* C$_{14}$H$_{10}$N$_2$O$_5$Zn in No. 13: r2SCAN+rVV10 electron mass within layers 7.0 m_e, electron density of states mass 3.2 m_e, effective density of conduction states at 300 K 1.4e+20 per cm³, distance to the next conduction band 0.21 eV, hole mass 45 m_e, hole mass within layers 47 m_e
* ThS$_2$Br$_2$ in No. 2: r2SCAN+rVV10 electron mass within layers 18 m_e, electron density of states mass 13 m_e, effective density of conduction states at 300 K 1.2e+21 per cm³, distance to the next conduction band 0.25 eV, hole mass 4.6 m_e, hole mass within layers 5.8 m_e
* PuLaNI$_2$Br in No. 12: r2SCAN+rVV10 electron mass within layers 30 m_e, electron density of states mass 15 m_e, effective density of conduction states at 300 K 1.4e+21 per cm³, distance to the next conduction band of its spin 0.00 eV, hole mass 18 m_e, hole mass within layers 12 m_e
* GaBiTe in No. 6: r2SCAN+rVV10 electron mass within layers 0.21 m_e, electron density of states mass 0.54 m_e, effective density of conduction states at 300 K 1e+19 per cm³, distance to the next conduction band 0.02 eV, hole mass 0.64 m_e, hole mass within layers 0.70 m_e
* ErPSe$_4$ in No. 2: r2SCAN+rVV10 electron mass within layers 0.56 m_e, electron density of states mass 1.2 m_e, effective density of conduction states at 300 K 3.5e+19 per cm³, distance to the next conduction band 0.61 eV, hole mass 1.5 m_e, hole mass within layers 1.4 m_e
* InSiS$_3$ in No. 12: r2SCAN+rVV10 electron mass within layers 0.33 m_e, electron density of states mass 1.2 m_e, effective density of conduction states at 300 K 3.3e+19 per cm³, distance to the next conduction band 0.13 eV, hole mass 2.1 m_e, hole mass within layers 1.9 m_e
* Mg3Si4O10(O2) in Cc: r2SCAN+rVV10 electron mass within layers 5.5 m_e, electron density of states mass 4.9 m_e, effective density of conduction states at 300 K 2.7e+20 per cm³, distance to the next conduction band 0.00 eV, hole density of states mass 26 m_e, effective density of valence states at 300 K 3.4e+21 per cm³
* GaSeCl in No. 31: r2SCAN+rVV10 electron mass within layers 0.30 m_e, electron density of states mass 0.37 m_e, effective density of conduction states at 300 K 5.7e+18 per cm³, distance to the next conduction band 0.48 eV, hole mass 1.5 m_e, hole mass within layers 2.2 m_e